Calculated properties

tetragonal CoRuSn4 (P4/mmm)
functional: DFT (PBEsol)
remark: without LO-TO splitting
maximum zone-center phonon frequency (no LO-TO splitting): 190 cm-1

rhombohedral ZrTa6C7 (R-3m), (0001) in-plane biaxial strain of +1.5%
functional: PET-OMat-S (machine-learned potential)
V/N: 11.7 Å³ per atom